DFT results

r2SCAN meta-GGA run on GaNbWO6 in Cmmm finished: formation energy = -2.36 eV/atom
r²SCAN+rVV10 run on Hf4S5 in Pmn21, without spin polarization finished: formation energy = -1.74 eV/atom
r2SCAN meta-GGA run on Fe3B4 in Immm finished: density = 6.46 g/cm³, energy above competing phases = 72 meV/atom, cohesive energy = 5.69 eV/atom, states at Fermi level = 0.26 per eV per atom
r2SCAN meta-GGA run on Sc3AlCrN5 in Cm finished: density = 4.42 g/cm³, energy above competing phases = 39 meV/atom, cohesive energy = 6.09 eV/atom, states at Fermi level = 0.04 per eV per atom
r²SCANh run on BaCrRuH6 in Cc finished: magnetic moment = 0.00 μB/atom
r2SCAN meta-GGA run on Ta5N3 in C2/c finished: density = 15.54 g/cm³, energy above competing phases = 78 meV/atom, cohesive energy = 7.81 eV/atom, states at Fermi level = 0.39 per eV per atom
r²SCAN+rVV10 run on V3Te2Se in P63/mmc finished: magnetic moment = 0.00 μB/atom
r²SCAN+rVV10 run on LaZnSiSb in Cmcm finished: volume = 26.7 Å³/atom
r2SCAN meta-GGA run on Sr2MnOS3 in P1 finished: volume = 22.9 Å³/atom
r²SCAN+rVV10 run on BiSbS3 in R3m, (01-18) surface finished: surface energy = 0.31 J/m2
r²SCAN+U run on Zn2WO4 in P4122 finished: largest atomic moment = 0.90 μB, magnetisation = 0.00 T, lead of parallel spins over the best other order = -106 meV per magnetic atom
r²SCAN+rVV10 run on PbSnTe2 in R-3m finished: shear modulus = 30 GPa, Young's modulus = 73 GPa
DFT (PBEsol) run on Hf5Ni7Cu5Al3 in R3m finished: shear modulus = 42 GPa, Young's modulus = 116 GPa
DFT (PBEsol) run on TcMn6Os in P-6m2 finished: magnetic moment = 0.00 μB/atom
r2SCAN meta-GGA run on Fe2CoNi in Fm-3m finished: largest atomic moment = 3.12 μB, magnetisation = 2.23 T, size of the spin polarisation at Fermi level = 79 %, lead of parallel spins over the best other order = 166 meV per magnetic atom
r2SCAN meta-GGA run on CsCl-type CaPd in Pm-3m finished: magnetic moment = 0.00 μB/atom